Simulation summary

Within r2SCAN, ordered CsK0.5Rb0.5PtC2 (Cm, #8) ((010) biaxial strain, ε = -1%) (remark: without LO-TO splitting) is found to have a top zone-centre optical mode of 1873 cm^-1. MoW3 (Immm) (on the lattice of TaW3) was studied in r2SCAN (remark: without LO-TO splitting), where its top zone-centre optical mode equals 242 cm^-1. RbCO3 (R-3c, #167) ((11-20) biaxial strain, ε = -1.2%) was studied in PET-OMat-S (machine-learned potential) (remark: doubtful: the result may have an error that comes from the set-up or the analysis; without LO-TO splitting), where its top zone-centre optical mode equals 1371 cm^-1. CuAuZnSnSe4 (I-4, #82) was studied in r2SCAN (remark: without LO-TO splitting), where its top zone-centre optical mode equals 215 cm^-1.